First-principles data

Compound  System  Method  Remark  Result
Si-Si bond-breaking attack of NH2O⁻(aq) on the SiF3-SiH3 cluster model of silicon  3 further explicit waters, etchant at 1 mol/L, associative path  DLPNO-CCSD(T)/CBS//B3LYP-D4 plus ωB97M-V/SMD solvation  this method missed its lab check  activation free energy at 25 °C (largest rise from the reactants or any earlier minimum) 52.7 kJ/mol; log10 of the Eyring rate constant per bond (s⁻¹) at 25 °C and 1 M etchant 3.6
aqueous cleavage of the Si-Si bond of SiH(OSiH3)2-SiH3 (a cluster model of silicon's native oxide) by acid hydrolysis with H3O⁺  3 further explicit waters, etchant at 1 mol/L, an alternative to the lowest path found, direct path with no adduct  LC-ωPBE-D3(BJ)/SMD//B3LYP-D4  this method missed its lab check; probably too high, as the hydronium must stay beside the bond  activation free energy at 25 °C (largest rise from the reactants or any earlier minimum) 173.6 kJ/mol
aqueous cleavage of the Hf-O bond of Hf(OH)3-OTi(OH)3 (a cluster model of doped or mixed HfO2) by HF  3 further explicit waters, etchant at 1 mol/L, an alternative to the lowest path found, a path on which the metal first binds the new group  r2SCAN-D4/SMD//B3LYP-D4  this method missed its lab check; the metal has fewer neighbors than in many solids, so may react far more easily than its film; the metal may hold too few waters; ωB97M-V's barriers on metals are below measured ones; forms with a further bridge, which can be much lower, were left out  activation free energy at 25 °C (largest rise from the reactants or any earlier minimum) 76.8 kJ/mol
the aqueous cleavage of the Hf-O bond of HfF3-OHf(OH)3 (a cluster model of HfO2) by H2O2 (keeping its O-O bond)  3 further explicit waters, etchant at 1 mol/L, a path on which the metal first binds the new group  LC-ωPBE-D3(BJ)/SMD//B3LYP-D4  this method missed its lab check; the metal has fewer neighbors than in many solids, so may react far more easily than its film; the metal may hold too few waters; ωB97M-V's barriers on metals are below measured ones; forms with a further bridge, which can be much lower, were left out  activation free energy at 25 °C (largest rise from the reactants or any earlier minimum) 63.3 kJ/mol; log10 of the Eyring rate constant per bond (s⁻¹) at 25 °C and 1 M etchant 1.7